With r2SCAN+rVV10, we obtain for Au1 K1 P1 Te3 (C2/m) a field gradient Vzz (K) of -0.90 ×10²¹ V/m², a field gradient's asymmetry (K) of 0.43, a quadrupole coupling size (K) of 1.31 MHz, a highest NQR line (K) of 0.673 MHz, a field gradient Vzz (P) of -2.26 ×10²¹ V/m² and a field gradient's asymmetry (P) of 0.56.

With r²SCAN, we obtain for Cr1 Mo2 Si6 (C222) an electron mass (along a) of 0.53 m_e, an electron mass (along b) of 0.54 m_e and an electron mass (along c) of 0.92 m_e.